{"compound": "HCO adsorbed on the (111) surface of iridium precovered with 1.9 hfac per nm²", "system": "1.61 nm² cell, hfac: hexafluoroacetylacetonate", "method": "rev-vdW-DF2", "smallest bond length between C of the adsorbate and Ir of the surface [Å]": 1.96, "smallest bond length between O of the adsorbate and Ir of the surface [Å]": 2.15, "adsorbate C–H bond length [Å]": 1.11, "adsorbate C–O bond length [Å]": 1.26}
{"compound": "indium zinc oxide (amorphous, 1 In per 3 Zn)", "system": "In atom (bonded to 6 O; to 4 O without the defect; 2.59 Å from the defect) at interstitial H (charge +1; as a hydroxyl; nearest metals Zn at 2.3 Å, Zn at 2.5 Å, In at 2.6 Å, In at 2.9 Å and Zn at 2.9 Å)", "method": "r2SCAN", "remark": "not checked against measurements; a learned potential made the glass; includes a lasting rearrangement of the glass; without the cell's charged background, about 0.2 eV higher per unit of positive charge; with the core hole its sign may differ", "initial-state In 1s core-level binding energy shift relative to the In average in the defect-free film [eV]": -0.38, "defect-induced initial-state shift in the In 1s binding energy of the same atom [eV]": -0.40}